| crystal | space group | functional | result |
|---|---|---|---|
| Ba4Zn2Bi3P | Cm, No. 8 | DFT-HSE06 | crystallographic density Dx 6.234 g/cm^3; average nearest-neighbor distance 2.962 Å; cell length a 15.59 Å; unit cell dimension b 6.962 Å; c 7.265 Å; β (conventional cell) 115.4 deg |
| CdZnGaAl2 | I4mm, No. 107 | DFT-r2SCAN | crystallographic density Dx 5.416 g/cm^3; average nearest-neighbor distance 2.604 Å; cell length a 4.012 Å; c 11.49 Å; average of the 16 shortest interatomic distances from the Cd site 3.297 Å |